Computed values

r²SCAN+rVV10 gives Mo2Sb3P2 (Pmm2) a volume of 21.3 Å³/atom. r2SCAN gives the TiZr2N2(101) surface (C2/m) a surface energy of 1.92 J/m2. r²SCAN+rVV10 gives the (10-1) surface plane of Mg2(CH2O2N)(BO3) (C2) a surface energy of 0.76 J/m2. r²SCAN+U gives AgCrVO4 (Pnma) a magnetic moment of 0.57 μB/atom. r²SCAN+rVV10 predicts that NiSi2S5 (P2_1) has a largest atomic moment of 1.42 μB, a magnetisation of 0.00 T and a lead of parallel spins over the best other order of -44 meV per magnetic atom. r2SCAN predicts that Co2FeLi (P4/mmm) has a formation energy of 0.17 eV/atom. r²SCAN+U gives Mo16GdO44 (P1) a density of 4.17 g/cm³ and an energy above competing phases of 2 meV/atom. r2SCAN predicts that Cs5CI4 (P-1) has a shear modulus of 6 GPa and a Young's modulus of 14 GPa. r2SCAN predicts that PbPdNd2 (Amm2) (remark: 4f moments left out; the magnetic order is undecided) has a magnetic moment of 0.07 μB/atom. diffusion Monte Carlo on cohesion (with LDA's fixed nodes) predicts that cubic perovskite TiSrO3 has a cohesive energy by diffusion Monte Carlo of 6.19 eV per atom. r2SCAN gives RhCoMn2Li2Sb2 (P-4m2) a bulk modulus of 110 GPa. r2SCAN predicts that MnZnCuCaSe4 (P3m1) has a density of 4.79 g/cm³, an energy above competing phases of 34 meV/atom, a cohesive energy of 3.65 eV/atom and a states at Fermi level of 0.14 per eV per atom. r²SCAN+U gives Cu2SrO3 (Cmmm) a largest atomic moment of 0.59 μB, a magnetisation of 0.00 T and a lead of parallel spins over the best other order of -167 meV per magnetic atom. r2SCAN predicts that VBaO3 (P6_3/mmc) (remark: the magnetic order is undecided) has a magnetic moment of 0.00 μB/atom. r2SCAN gives HfTa2C2 (R-3m) a shear modulus of 175 GPa and a Young's modulus of 430 GPa. r2SCAN predicts that the Cr2BiO5(11-1) surface (P2_1/c) has a surface energy of 1.06 J/m2. r²SCAN+rVV10 predicts that the VCd2Cs3S6(010) surface (C2/c) has a surface energy of 0.18 J/m2. rev-vdW-DF2 predicts that Sb4Te2S (R-3m) has a magnetic moment of 0.00 μB/atom. r2SCAN gives the OsTcSb4(011) surface (P2/m) a surface energy of 0.99 J/m2. r²SCAN+U predicts that TiRuO4 (Pmn21) has a formation energy of -2.26 eV/atom. r²SCAN+U gives Na3FeMo2O9 (R3m) a largest atomic moment of 3.82 μB, a magnetisation of 0.00 T and a lead of parallel spins over the best other order of -214 meV per magnetic atom. r²SCAN+rVV10 predicts that NbAuSe4 (C2/m) has a volume of 23.1 Å³/atom. r²SCAN+rVV10 predicts that Pt2O5Se (Ibam) has a calculated least direct gap of 0.22 eV. derived from VASP (r²SCAN) and from the RPA on formation and cohesion (on r²SCAN's orbitals) gives IrSbTe (P2_13) a disagreement between the RPA's formation energy and the functional's of 0.02 eV per atom.